First-principles data

When Sc3Al2N5 (space group R-3m) (+2.4% biaxial strain in the (0001) plane, other dimensions held) is calculated with PBE, the mean electron mass is 0.36 electron masses.
When a sheet of thallium(I) oxide (Tl2O) (ε_biax = +1.5% in plane) is calculated with HSE06@PBE, the electron affinity is 3.73 eV.
When cubic SiGeC4As8 (space group P-43m, cubic) is calculated with PET-OMAD-S (machine-learned potential) (remark: without LO-TO splitting), the top optical phonon is 1093 cm⁻¹.
When trigonal GaAlBN3 (space group P3m1, trigonal) is calculated with PET-OMat-S (machine-learned potential) (remark: without LO-TO splitting), the top optical phonon is 1142 cm⁻¹.
When hexagonal tantalum phosphide (TaP) (space group P-6m2, hexagonal) (pressure: 10 GPa) is calculated with PBEsol, the volume is 14.9 Å³ per atom.
We ran PBE+D4 on triclinic ordered InSb0.5As0.5 (space group P1, triclinic) and found that its volume is 32.0 Å³ per atom.
We ran r²SCAN on tetragonal MgAl2HfO6 (space group P4/mmm, tetragonal) (remark: doubtful) and found that its mean electron mass is 0.70 electron masses.
When ScGaO3 (space group P63/mmc) is calculated with B3LYP, the calculated smallest direct gap is 5.129 eV.
We ran SevenNet-0 (machine-learned potential) on a sheet of ordered MoTe1.5S0.5 (ε_biax = +1.2% in plane) and found that its energy relative to the unstrained cell is 2.644 meV/atom and its mean in-plane stress, positive in tension is 0.958 N/m.
When alpha-Zr (space group P63/mmc) is calculated with rSCAN, the density of states within about 0.2 eV of the Fermi level is 0.822 states/eV per atom.
We ran SCAN on HfZrO4 (space group R-3m) (at 1.5 GPa) and found that its mean electron mass is 0.92 electron masses.
When orthorhombic Ti4CN3 (space group Cmmm, orthorhombic) (+1% equibiaxial strain in (100), other strain components zero) is calculated with PBE, the mean distance to the nearest neighbour is 2.138 Å, the shortest distance from C to its first shell of neighbours is 2.130 Å and the longest distance from C to its first shell of neighbours is 2.136 Å.